DFT results

LDA against the same structure run on Br4Cs2I2Pd in I4/mmm, #139, compare: structure finished: LDA energy above the lower-energy polymorph in the trial report = -1 meV/atom
LDA against the same structure run on TbAuSn in P63mc, compare: structure finished: LDA energy above the lower-energy polymorph in the trial report = 29 meV/atom
LDA against the same structure run on LiCuO2 in C2/m, compare: structure finished: LDA energy above the lower-energy polymorph in the trial report = 42 meV/atom
LDA against the same structure run on PtScSi in P-62m, #189, compare: structure finished: LDA energy above the lower-energy polymorph in the trial report = 36 meV/atom
LDA against the same structure run on ScF3 in Pm-3m, compare: structure finished: LDA energy above the lower-energy polymorph in the trial report = 12 meV/atom
LDA against the same structure run on TaIrSi in F-43m, compare: structure finished: LDA energy above the lower-energy polymorph in the trial report = 125 meV/atom
LDA against the same structure run on α-PtO2 in P-3m1, compare: structure finished: LDA energy above the lower-energy polymorph in the trial report = 81 meV/atom